Computed values

## InGaF4 in Cmcm
r2SCAN results
remark: elastically unstable
volumetric mass density: 4.57 g/cm³